DFT results

RPBE//rev-vdW-DF2 run on dmap adsorbed on Ni/Si-terminated NiSi(111) precovered with 13.0 Si per nm², 1.54 nm² cell, dmap: 1-dimethylamino-2-propoxide (remark: the same calculation in rev-vdW-DF2 missed its lab check on clean surfaces; the search may have missed a lower arrangement of the layer; the clean surface's cell may differ in width) finished: change in adsorption energy from the clean surface (positive if weaker) = 0.34 eV
r2SCAN+rVV10//rev-vdW-DF2 run on MoO2Br2 on B-precovered Mo(110) (23.2 B/nm²), 1.12 nm² surface supercell (remark: the same calculation in rev-vdW-DF2 missed its lab check on clean surfaces; a ligand has nearly left the adsorbed molecule; it may split as it lands) finished: change in adsorption energy from the clean surface (positive if weaker) = 3.94 eV
rev-vdW-DF2 run on SiHCl3* on Mo3Si(110) (Si-terminated) with 16.3 O per nm² pre-adsorbed, 1.35 nm² surface supercell (remark: this method missed its lab check on clean surfaces; the surface itself rearranges; the layer rearranges into a lower form than its reference; the search may have missed a lower arrangement of the layer; may include a further rebuilding of the surface; it binds differently on the clean surface) finished: change in adsorption energy from the clean surface (positive if weaker) = 0.09 eV
optB88-vdW//rev-vdW-DF2 run on Ru(acac)3 adsorbed on Al-terminated RuAl(100) precovered with 14.9 Al per nm², 1.61 nm² cell, acac: acetylacetonate (remark: the same calculation in rev-vdW-DF2 missed its lab check on clean surfaces; the layer is metastable; it binds differently on the clean surface) finished: change in adsorption energy from the clean surface (positive if weaker) = -0.41 eV
optB88-vdW//rev-vdW-DF2 run on Cu(dmap)2 adsorbed on Al-terminated θ-CuAl2(001) precovered with 1.1 dmap per nm², 1.83 nm² cell, dmap: 1-dimethylamino-2-propoxide (remark: the same calculation in rev-vdW-DF2 missed its lab check on clean surfaces; the surface itself rearranges; a bond is so stretched that an adsorbate may be little more than its pieces; the clean surface was searched harder than the layer; it binds differently on the clean surface) finished: change in adsorption energy from the clean surface (positive if weaker) = 0.35 eV
RPBE//rev-vdW-DF2 run on adsorbed CH3O on Ir(111) bearing 1.9 preadsorbed 1,1,1,5,5,5-hexafluoroacetylacetonate (hfac) groups per nm², 1.61 nm² cell, hfac: hexafluoroacetylacetonate (remark: the same calculation in rev-vdW-DF2 missed its lab check on clean surfaces; the clean surface's cell may differ in width) finished: change in adsorption energy from the clean surface (positive if weaker) = 0.11 eV
r2SCAN+rVV10//rev-vdW-DF2 run on CH3O on EtCp-precovered Ru(10-15) (1.8 EtCp/nm²), 1.69 nm² surface supercell (remark: the same calculation in rev-vdW-DF2 missed its lab check on clean surfaces; the clean surface's cell may differ in width) finished: change in adsorption energy from the clean surface (positive if weaker) = 0.08 eV
RPBE//rev-vdW-DF2 run on SiH3SiH2 adsorbed on Si-terminated CoSi2(111) precovered with 0.7 iPr-dad per nm², 1.49 nm² cell, iPr-dad: 1,4-diisopropyl-1,4-diazabutadiene (remark: the same calculation in rev-vdW-DF2 missed its lab check on clean surfaces; a bond is so stretched that an adsorbate may be little more than its pieces; the clean surface was searched harder than the layer; the clean surface's cell may differ in width) finished: change in adsorption energy from the clean surface (positive if weaker) = 0.23 eV